formula; space group; theory; formation energy [eV per atom]
YIrSb; Pnma; DFT (r2SCAN); -1.0